Calculated properties

Q: What does r²SCAN give for an O atom (bonded to 2 In and 1 Ga at 1.85 to 2.25 Å) in amorphous-phase InGaZnO4 (no defects, quench #5) (remark: such values missed their lab check; a learned potential made the glass)?
A: The ¹⁷O quadrupolar coupling constant C_Q is -4.08 MHz and the asymmetry ηQ of the quadrupole coupling tensor is 0.55.